At the HISS level, interstitial H in amorphous Ga-Zn oxide (Ga:Zn = 1:5) (150-atom sample no. 2, Fermi level at the conduction band minimum, against ½H2) (remark: a learned potential made the glass; not checked against measurements) shows a formation energy at the most stable site (charge +1) of -0.89 eV.
At the DFT (PBEsol) level, P at the coincidence interface of Ir(111) with N-terminated WC-type TaN(0001) (one solute atom per 1.02 nm², matched at 16:13 surface cells, rotated by 13.9°, TaN strained by 2.7% and 2.7%) (remark: the same calculation in r2SCAN missed its lab check; an idealized interface, with no sites tried inside the TaN; the fracture surfaces are metastable) shows a Rice-Wang change in the work of separation per solute atom (negative if embrittling) (solute on the Ir fracture surface) of -0.90 eV.
According to r²SCAN-D4//ωB97X-D3(BJ), the reactant complex of the gas-phase protolysis NbH3Cp2 + HCOOH → NbH3(HCOO)Cp + CpH (singlet) (remark: not checked against measurements) has an enthalpy at 298 K relative to the separated reactants of -38.6 kJ/mol.
According to HSE06 hybrid DFT, Ni incorporated on the Ga sublattice in zinc-blende AsGa (most favourable atomic arrangement for each defect charge) has a change in formation energy at a hydrostatic volume change of -1.5% (charge 0) of -37 meV, a change in formation energy at a hydrostatic volume change of +1.5% (charge 0) of 33 meV, a change in formation energy at -2% biaxial strain in the (001) plane in the most favourable orientation (charge 0) of -78 meV, a change in formation energy at -1% strain under uniaxial stress along [110] in the most favourable orientation (charge 0) of -22 meV and a change in formation energy at +1% strain under uniaxial stress along [110] in the most favourable orientation (charge 0) of 6 meV.
At the HSE06 ΔSCF level, an In atom (bonded to 5 O at 2.09 to 2.17 Å and 1 F at 2.21 Å; bonded to the added F; 4.4 Å into the amorphous InGaZnO4 from the interface) at an O vacancy with added H and F (charge +2; 2.9 Å into the amorphous InGaZnO4 from the interface) in a stack of amorphous SiO2 on an amorphous InGaZnO4 substrate (remark: atoms' shifts narrowly missed their lab check; one small model of the interface; includes a wider rearrangement of the stack) shows a core-level In 3d binding-energy shift (relative to the mean line inside the amorphous InGaZnO4 without the defect) of 0.47 eV.
At the HSE06-D3(BJ)//r²SCAN+rVV10 level, the reaction O-H* + SiBr4 → O-SiBr3* + HBr (first ligand exchange) on hydroxylated monoclinic HfO2(-111), with 2.3 terminal OH and 2.3 bridging OH per nm² (1.31 nm² cell) (remark: not checked against measurements; other bonds change too) shows a reaction energy (from the separated reactants to the separated products) of -1.10 eV and a desorption energy of the gaseous product of 0.02 eV.
At the r2SCAN meta-GGA level, an O atom (bonded to 1 Ga and 2 Zn; 2.39 Å from the defect) at an O vacancy with one H 3.7 Å away (charge -1; as H on metal; the missing O was bonded to 2 Ga and 1 Zn; the metals nearest to the vacant site are Zn at 1.4 Å, In at 1.9 Å, Zn at 2.3 Å, Ga at 3.0 Å and Zn at 3.3 Å) in non-crystalline In–Ga–Zn oxide with [In]:[Ga]:[Zn] = 1:1:2 (remark: such values missed their lab check; a learned potential made the glass; metals trap two of the electrons, and in HSE06 such forms are almost never as stable as charge +1) shows a quadrupole coupling C_Q of ¹⁷O of -3.72 MHz and a field-gradient asymmetry η of 0.86.
At the rev-vdW-DF2 level, the band of the symmetric C-H stretch of CH3 bonded to Si (3 modes per cell) at the reacting site before the step O-SiMe3* + Si2Cl6 → O-Si(SiCl3)Cl2* + SiMe3Cl (earlier: SiMe3(NMe2) binds at O-H and loses NMe2 as HNMe2; SiCl3 = trichlorosilyl) on α-cristobalite SiO2(101) surface with 4.9 single silanol groups per nm² (1.6 nm² per periodic cell) shows a mean length of the stretching bonds of 1.103 Å.
At the harmonic transition-state theory on r²SCAN+rVV10//rev-vdW-DF2 level, Al(C2H5)3* ⟶ Al(C2H5)2* + C2H5* on Al/Co-terminated CoAl(110) with a prior C2H5 areal density of 4.4 per nm² (slab cell with a surface area of 0.91 nm²) (remark: the same calculation in rev-vdW-DF2 missed its lab check on clean surfaces' barriers; an adsorbed state may be short-lived; it may split as it lands; the layer rearranges into a higher form than its reference, and a lower one may exist; getting through the layer probably has a higher barrier; the slab's lower magnetic state isn't used; may be too fast, as any rise to the separated fragments isn't counted) shows a log10 of the forward rate constant in s⁻¹ (200 °C) of 5.0, a log10 of the forward rate constant in s⁻¹ (300 °C) of 5.8 and a log10 of the forward rate constant in s⁻¹ (400 °C) of 6.5.
At the DD-RSH-CAM level, interstitial F in ordered Mg0.75Cd0.25Te (P-43m, No. 215) (alloy with ordered site occupancies) (remark: a lower state may be missing; a charge may not be stable; the guest may have taken a host atom's site; a further charge may be stable; this method missed its lab check) shows a highest stable charge of 3 e.
According to CCSD(T)//ωB97X-D3(BJ), the gas-phase dissociative electron attachment e⁻ + PMe2(OtBu) → PMe(OtBu) + CH3⁻ (remark: not checked against measurements) has a thermochemical threshold energy at 0 K of 2.98 eV.
According to PBEsol on HSE06 geometries, the complex formed by Ca incorporated on the Ga sublattice and In incorporated on the Ga sublattice in wurtzite GaN (P63mc, No. 186) (charge +1, spin 1, about Cs symmetry, nucleus: Ga with 4 N at 1.91 to 1.99 Å, 1.99 Å from the atom with the most spin, mean of 2 alike) has a quadrupole coupling eQVzz/h of ⁶⁹Ga of 16.0 MHz and a net spin on the atom (in its Voronoi cell) of 0.000 electrons.